Computed values

| Crystal | Space group | Case | Theory | Remark | Electronic DOS in a window of about ±0.4 eV centered on the Fermi energy [states/eV per atom] |
|---|---|---|---|---|---|
| Pd<sub>2</sub>AuSn | P4/mmm | neutral gold-on-palladium antisite defect, 32-atom cell | BEEF-vdW | doubtful: it relaxed to a cell whose proportions differ from the given one's by over 8% | 0.498 |
| CaAg<sub>2</sub>Si<sub>2</sub> | I4/mmm | - | HSE | - | 0.246 |
| TaNi<sub>5</sub> | P2/m | - | HSE | - | 0.464 |
| Y<sub>4</sub>SnPTe<sub>2</sub> | P2/m | neutral tellurium monovacancy (site 1 of 2), 32-atom cell | r²SCAN | - | 0.381 |